First-principles data

We ran ωB97M-V//PBE0-D3(BJ) on the gas-phase reaction MoO2Cl2(py) → MoO2Cl2 + pyridine (py: pyridine) (remark: this method missed its lab check) and found that its bond dissociation enthalpy, ΔH_298 is 74.5 kJ/mol, its G(products) − G(reactants) at 298 K and 1 bar is 25 kJ/mol, its G(products) − G(reactants) at 500 K and 1 bar is -11 kJ/mol and its G(products) − G(reactants) at 700 K and 1 bar is -46 kJ/mol. We ran ωB97M-V//PBE0-D3(BJ) in PySCF on the gas-phase reaction InCl2(OtBu) → InCl2 + OtBu (remark: not checked against measurements) and found that its bond dissociation enthalpy, ΔH_298 is 292.6 kJ/mol. When the gas-phase reaction SrMe2 → SrMe + Me is calculated with ωB97M-V//PBE0-D3(BJ) (remark: not checked against measurements), the bond dissociation enthalpy, ΔH_298 is 202.7 kJ/mol, the G(products) − G(reactants) at 298 K and 1 bar is 170 kJ/mol, the G(products) − G(reactants) at 500 K and 1 bar is 145 kJ/mol and the G(products) − G(reactants) at 700 K and 1 bar is 120 kJ/mol. We ran r2SCAN-D4//PBE0-D3(BJ) on the gas-phase reaction SnI → Sn + I (remark: spin-orbit coupling is treated only roughly) and found that its bond dissociation enthalpy, ΔH_298 is 259.7 kJ/mol.